Computed values

According to HSE06-D3(BJ)//r²SCAN+rVV10, the etch step (*Si)(*SiH)2SiH + HF(g) → (*Si)(*SiH)SiHF + *SiH2 (HF breaking the Si-Si chain bond) on Si(110) with a monolayer of H (one on each outermost Si atom) (1.25 nm² cell) (remark: r2SCAN+rVV10 missed its lab check on barriers) has an activation barrier (from the adsorbed state) of 2.08 eV, a transition-state energy (relative to the separated reactants) of 1.94 eV and a reverse barrier of 2.01 eV.